Simulation summary

formula, case, functional, remark, radial force constant of the shortest Li–Ge pair [eV/Å²], bond-stretching force constant between lithium and each of its 2nd to 4th closest germanium atoms [eV/Å²]
germanium-I, "lithium substitutional, charge state -1, 2 unpaired electrons", r²SCAN, "rough, as its electronic state depends on the k-points; rough, as an atom is too loosely held to be harmonic", 4.5, 3.0